DFT results

According to DFT (PBE), InGa5N6 in R3, no. 146 (+1.6% biaxial strain parallel to (11-20), zero out-of-plane strain) has a hole mass (harmonic mean over directions) of 0.292 m_e, an energy relative to the unstrained cell of 7.142 meV/atom and a mean in-plane stress, positive in tension of 5.734 GPa.
According to DFT (PBEsol), potassium zinc trifluoride in Pm-3m, no. 221 (constrained to the KCdF3 lattice) (remark: doubtful) has a hole mass (harmonic mean over directions) of 1.534 m_e.
At the LDA (VWN) level, monoclinic hafnium(IV) oxide (-1% (100) biaxial strain) (remark: doubtful) shows a hole mass (harmonic mean over directions) of 2.608 m_e.
At the DFT (PBEsol) level, MgZn5O6 in P3m1, no. 156 shows a hole mass (harmonic mean over directions) of 0.578 m_e.
According to DFT (PBEsol), NaBiHfTiO6 in F-43m, no. 216 (remark: doubtful) has a hole mass (harmonic mean over directions) of 1.593 m_e.
According to DFT (PBE), In2GaAlO6 in Cm, no. 8 (remark: doubtful) has a hole mass (harmonic mean over directions) of 4.074 m_e.
According to GLLB-SC, ordered MoSe0.25Te1.75 in Pm, no. 6 (remark: doubtful) has a hole mass (harmonic mean over directions) of 2.192 m_e.
At the PBE+D3(BJ) level, bismuth disulfide in C2/m, no. 12 shows a hole mass (harmonic mean over directions) of 0.315 m_e.
According to GLLB-SC, Mg4GeSiO8 in P3m1, no. 156 (ε_[0001] = -1.6%, uniaxial) has a hole mass (harmonic mean over directions) of 4.591 m_e.
At the DFT-LDA level, PbTiO4 in Cmmm, no. 65 shows a hole mass (harmonic mean over directions) of 1.711 m_e.
According to WC, cassiterite (tin(IV) oxide) (+2% (001) biaxial strain) has a hole mass (harmonic mean over directions) of 1.479 m_e.
At the DFT-LDA level, ordered InCl0.5I0.5 in Amm2, no. 38 (+3.6% (001) biaxial strain) shows a hole mass (harmonic mean over directions) of 0.267 m_e, an energy relative to the unstrained cell of 9.906 meV/atom and a mean in-plane stress, positive in tension of 1.380 GPa.
At the DFT (PBEsol) level, GaAl2As3 in P3m1, no. 156 (ε_[1-100] = -0.8%, uniaxial) shows a hole mass (harmonic mean over directions) of 0.173 m_e, an energy relative to the unstrained cell of 0.516 meV/atom and a uniaxial stress, positive in tension of -0.863 GPa.
At the DFT (PBE) level, RbKMnF4 in I4mm, no. 107 (+3% biaxial strain parallel to (100), zero out-of-plane strain) shows a hole mass (harmonic mean over directions) of 1.321 m_e, a largest spin moment on one atom of 4.466 μB and a mean in-plane stress, positive in tension of 2.188 GPa.
At the DFT (PBEsol) level, GeC5 in P3m1, no. 156 (+2.4% biaxial strain parallel to (0001), zero out-of-plane strain) shows a hole mass (harmonic mean over directions) of 0.443 m_e, an energy relative to the unstrained cell of 18.72 meV/atom and a mean in-plane stress, positive in tension of 15.75 GPa.
At the DFT (PBEsol) level, rock-salt SrSe in Fm-3m (-2.4% uniaxial strain along [001]) shows a hole mass (harmonic mean over directions) of 0.420 m_e, an energy relative to the unstrained cell of 6.275 meV/atom and a uniaxial stress, positive in tension of -2.894 GPa.